DFT results

formula	system	functional	remark	static permittivity perpendicular to c (at fixed strain)	static permittivity along c (at fixed strain)
Sr-Ge co-doped wurtzite GaN with 4.17% Sr and 4.17% Ge on the cation sites	σ = 0, single SQS configuration, Ga44Sr2Ge2N48	LDA	not checked against measurements	10.13	11.21
cation-deficient wurtzite ZnO with 2.08% of cation sites vacant to compensate Ge on 2.08% of cation sites	σ = 0, single SQS configuration, Zn46GeO48	r2SCAN+rVV10	not checked against measurements	8.93	9.92
Li-Ta co-doped wurtzite GaN with 16.7% Li and 16.7% Ta on the cation sites	σ = 0, single SQS configuration, Ga32Li8Ta8N48	PBEsol	not checked against measurements; the gap is narrow, which makes responses unsure	13.24	17.98
wurtzite ZnO with Cd on 8.33% of the cation sites	(0001) film at 0% biaxial strain, one quasi-random Zn44Cd4O48 cell	r2SCAN+rVV10	not checked against measurements	9.04	9.87
Be-Ge co-doped wurtzite GaN with 4.17% Be and 4.17% Ge on the cation sites	σ = 0, single SQS configuration, Ga44Be2Ge2N48	r2SCAN	not checked against measurements	9.69	10.72